First-principles data

[r²SCAN+rVV10//rev-vdW-DF2] cleavage of HCN* into CN* + H* on a D0₂₃ ZrAl3(110) slab terminated by Al (remark: the same calculation in rev-vdW-DF2 missed its lab check): activation barrier from the adsorbed reactant = 1.15 eV, energy of the transition state relative to the gas-phase reactant = -0.74 eV
[LAK on r²SCAN geometries] amorphous In-Ga-O with In:Ga = 2:1, O atom (bonded to 2 In and 1 Ga; 1.52 Å from the defect) at an O vacancy holding two H (charge +2; as one H on metal and a hydroxyl; the missing O was bonded to 1 In and 2 Ga; nearest metals Ga at 1.8 Å, Ga at 2.0 Å, In at 2.6 Å, In at 3.3 Å and In at 3.3 Å) (remark: such values missed their lab check; a learned potential made the glass; includes a lasting rearrangement of the glass; the sign means little, as η is near 1): quadrupole coupling C_Q of ¹⁷O = -3.73 MHz
[r²SCAN + T-matrix and Boltzmann transport] GaInO4Zn (space group R3m), substitutional As impurity at the Zn site, ordered model, charge +1, no free-carrier scattering, 1e20 defects/cm³ (remark: this method missed its lab check on dopants that give free carriers; the defect's scattering is probably a little low; the real, disordered material conducts heat much less well): mean phonon-defect scattering rate (0.5 THz) = 0.056 ns⁻¹, mean phonon-defect scattering rate (1 THz) = 1.2 ns⁻¹
[r²SCAN+rVV10] (101)-oriented alpha-cristobalite SiO2 with 4.9 Q3 Si-OH surface sites per nm², band of the O-H stretch of OH bonded to Hf (the 2nd highest in wavenumber of 3 such; one mode per cell) at the reacting site before the step Hf-O-H* + ZnEt2 → Hf-O-ZnEt* + C2H6 (earlier: HfCl4 binds at O-H and loses Cl as HCl, then H2O replaces the grafted group's Cl with OH, releasing HCl (three times)), 1.6 nm² cell (remark: such values missed their lab check in r2SCAN+rVV10): harmonic wavenumber = 3852 cm-1, anharmonic wavenumber (Morse estimate) = 3667 cm-1, harmonic wavenumber with D in place of H = 2806 cm-1